DFT results

copper indium scandium oxide (Cu₂InScO₄) (#164), neutral Sc vacancy (VSc), 32-atom supercell; PBEsol (remark: doubtful); total magnetization of the cell: 3 Bohr magnetons; largest local magnetic moment (spin contribution): 0.220 Bohr magnetons